With DFT (r2SCAN), we obtain for the Sc-Pd-Cu-Au compound ScPdCuAu in I4̄m2 an avg. Bader vol. (Sc) of 10.0 Å3, an avg. Bader vol. (Pd) of 18.2 Å3, an avg. Bader vol. (Cu) of 13.8 Å3 and an avg. Bader vol. (Au) of 21.0 Å3.
With DFT (r2SCAN), we obtain for Sc2Ni4AlSi3 in P-4m2 an avg. Bader vol. (Sc) of 10.9 Å3, an avg. Bader vol. (Ni) of 16.2 Å3, an avg. Bader vol. (Al) of 6.3 Å3 and an avg. Bader vol. (Si) of 15.3 Å3.
With DFT (r2SCAN), we obtain for the Ni-Ag-Au compound NiAgAu in P4/nmm an avg. Bader vol. (Ni) of 10.8 Å3, an avg. Bader vol. (Ag) of 16.5 Å3 and an avg. Bader vol. (Au) of 18.1 Å3.
Calculations on V2FeRu3 in P4/mmm with DFT (r2SCAN) yield an avg. Bader vol. (V) of 9.1 Å3, an avg. Bader vol. (Fe) of 10.6 Å3 and an avg. Bader vol. (Ru) of 17.1 Å3.
With DFT (r2SCAN), we obtain for Gd₂RuOsP₂O₂ in P4̄m2 an avg. Bader vol. (Gd) of 15.3 Å3, an avg. Bader vol. (Ru) of 16.5 Å3, an avg. Bader vol. (Os) of 18.7 Å3, an avg. Bader vol. (P) of 18.3 Å3 and an avg. Bader vol. (O) of 12.7 Å3.
Calculations on ordered ScHf₁.₅Zr₀.₅ in C2/c with DFT (r2SCAN) yield an avg. Bader vol. (Sc) of 13.7 Å3, an avg. Bader vol. (Hf) of 30.1 Å3 and an avg. Bader vol. (Zr) of 21.2 Å3.
Calculations on the Nb-Pt compound Nb₈Pt in I4/mmm with DFT (r2SCAN) yield an avg. Bader vol. (Nb) of 17.0 Å3 and an avg. Bader vol. (Pt) of 22.5 Å3.
With DFT (r2SCAN), we obtain for the Ti-Fe-Pd compound TiFePd₁₄ in P4/mmm an avg. Bader vol. (Ti) of 9.3 Å3, an avg. Bader vol. (Fe) of 10.6 Å3 and an avg. Bader vol. (Pd) of 15.5 Å3.